Q: What does HSE06 hybrid DFT give for nitrogen on the oxygen site near the interface of a-Al2O3 on a-InGaZn4O7 (0.3 Å from interface 1 in a-Al2O3, coordinated by 1 Al, 1 Ga and 2 Zn) (remark: one site in one model; not converged with the cell's size; this method missed its lab check)?
A: The transition level above valence band of amorphous InGaZn4O7 (+1/-1) is 1.25 eV, the transition level below conduction band of amorphous InGaZn4O7 (+1/-1) is 1.22 eV, the transition level above valence band of amorphous Al2O3 (+1/-1) is 1.12 eV and the transition level below conduction band of amorphous Al2O3 (+1/-1) is 4.32 eV.

Q: What does LAK on r2SCAN geometries give for an O atom (bonded to 1 Ga and 2 Zn; 2.76 Å from the defect) at an O vacancy (charge +2; the missing O was bonded to 2 Ga and 1 Zn; nearest metals Ga at 2.1 Å, Zn at 2.6 Å, Zn at 3.0 Å, Ga at 3.3 Å and Zn at 3.4 Å) in amorphous Ga-Zn mixed oxide with a molar Ga-to-Zn ratio of 1:5 (remark: such values missed their lab check; a learned potential made the glass)?
A: The quadrupole coupling C_Q of ¹⁷O is 6.11 MHz.

Q: What does HISS give for As on Si's site next to interstitial F in diamond cubic Si (Fd-3m) (net spin 0 μB at charge +2 and 1 μB at charge +1) (remark: one charge is never the lowest (negative U); the pair isn't bound at some charges; such barriers missed their lab check, and real ones can be far lower)?
A: The classical capture barrier from the configuration-coordinate curves (hole capture at charge +1) is 0.25 eV.

Task: estimate the PBEsol on r2SCAN geometries result for Ag on Ta's site in Ta2AlC (P63/mmc) (remark: not checked against measurements).
Answer: solution energy (against bulk Ag and bulk Ta) 3.17 eV

Task: estimate the HSE06 hybrid DFT result for the Mn_{B} defect in boron nitride (F-43m) (charge +2, spin 1, about Td symmetry, nucleus: B with 4 N at 1.54 to 1.58 Å, 2.63 Å from the atom with the most spin, mean of 12 alike) (remark: in a test radical the isotropic part was over 25% off the all-electron value).
Answer: principal ¹¹B hyperfine value (smallest in size) 5.43 MHz, principal ¹¹B hyperfine value (middle in size) 5.50 MHz, principal ¹¹B hyperfine value (largest in size) 10.7 MHz and core-polarization part of the isotropic ¹¹B hyperfine coupling -0.60 MHz

Task: estimate the harmonic transition-state theory on r2SCAN+rVV10//rev-vdW-DF2 result for the bond scission of adsorbed SiI3N(CH3)2 that gives N(CH3)2* and SiI3* on the Si-terminated (110) surface of Mo5Si3 (remark: the same calculation in rev-vdW-DF2 missed its lab check on barriers; the path may rise further; only an estimate, as no saddle converged).
Answer: log10 of the forward rate constant in s⁻¹ (200 °C) 11.8, log10 of the forward rate constant in s⁻¹ (300 °C) 11.8, log10 of the forward rate constant in s⁻¹ (400 °C) 11.9, log10 of the backward rate constant in s⁻¹ (300 °C, per site at unit coverages) -0.7 and log10 of the reaction probability per collision from the gas (300 °C) 0.0

Task: estimate the HISS result for interstitial H near the interface of ZrO2/SiO2 on Si(001) (1.3 Å into the amorphous SiO2 from interface 1, the upper (001) face of Si against SiO2, bonded to 1 O at charge +1, bonded to 1 Si at charge -1, Fermi level at the VBM of Si, against H2 molecules) (remark: one site in one model; not converged with the cell's size; its depth differs with its charge; not checked against measurements).
Answer: formation energy (charge -1) 2.15 eV

Q: What does r2SCAN+rVV10 give for the reaction O-WF5* + H2Se → O-WF4(SeH)* + HF (co-reactant's ligand exchange; following O-H* + WF6 → O-WF5* + HF; the grafted W is bonded to one O of the surface) on α-cristobalite SiO2(101) with 4.9 single silanols per nm² (1.63 nm² cell) (remark: not checked against measurements)?
A: The adsorption energy before reaction (negative if bound) is -0.41 eV, the reaction energy (from the separated reactants to the separated products) is 0.66 eV, the reaction energy (from the separated reactants to the separated products, at the best site found) is 0.49 eV, the reaction energy (from the separated reactants to the adsorbed products, before desorption) is 0.10 eV and the desorption energy of the gaseous product is 0.56 eV.